Calculated properties

- KCs2OI (P4/mmm, tetragonal): PBEsol (remark: doubtful) orientationally averaged effective hole mass (harmonic average) 0.836 m_0
- CdTlNaS2 (C2/m, monoclinic): r2SCAN orientationally averaged effective hole mass (harmonic average) 0.497 m_0, Voigt–Reuss–Hill shear modulus 12.28 GPa, VRH-averaged elastic modulus E 32.01 GPa, ν_H 0.304, longitudinal sound velocity v_l (polycrystalline) 2.910 km s⁻¹
- Cd6TeSe5 (Cm, monoclinic): SCAN+rVV10 orientationally averaged effective hole mass (harmonic average) 0.236 m_0
- Ca4Rb3CsAs2Sb2 (I4mm, tetragonal): r2SCAN+SOC (remark: doubtful) orientationally averaged effective hole mass (harmonic average) 1.479 m_0